Computed values

| Compound | Functional | Mean distance from the Sr site to its 10 nearest neighbours [Å] |
|---|---|---|
| monoclinic SrC2 | DFT-PBEsol | 2.931 |